Calculated properties

DFT (r2SCAN) predicts that HfTa2 in P63/mmc has a reflectance at 450 nm of 59 %, a reflectance at 550 nm of 56 %, a reflectance at 633 nm of 56 % and a reflectance at 650 nm of 56 %.
DFT (r2SCAN) predicts that orthorhombic Ir₃TiMg₂ in No. 65 has a reflectance at 450 nm of 50 %, a reflectance at 550 nm of 49 %, a reflectance at 633 nm of 53 % and a reflectance at 650 nm of 54 %.